First-principles data

Compound, Space group, Case, Method, Work function [eV]
CoAg2Cu2(101) surface, I4/mmm, 8.1 Å film, r²SCAN, 4.33
HfTiAuN(001) surface, Cmcm, 8.6 Å film, GGA-PBEsol, 3.98